{"formula": "GaMnO₃", "sg": "#2", "case": "(100) surface, slab: large", "xc": "the study of adsorption in HSE06+D4 (starting from r²SCAN's structures)", "ΔE_ads of O (HSE06-D4) [eV]": 3.90}
{"formula": "Hg₂Ru₆Ta₁₁", "sg": "#139", "case": "(001) surface", "xc": "the study of adsorption in HSE06+D4 (starting from r²SCAN's structures)", "ΔE_ads of O (HSE06-D4) [eV]": 2.36}
{"formula": "CsC₈ (caesium graphite)", "sg": "#180", "case": "(0001) surface", "xc": "the study of adsorption in HSE06+D4 (starting from r²SCAN's structures)", "remark": "on one of two sides that nearly tie", "ΔE_ads of O (HSE06-D4) [eV]": 1.34}
{"formula": "Ta2Ge2C", "sg": "P63/mmc", "case": "(0001) surface, slab: large", "xc": "the study of adsorption in HSE06+D4 (starting from r²SCAN's structures)", "ΔE_ads of O (HSE06-D4) [eV]": 0.06}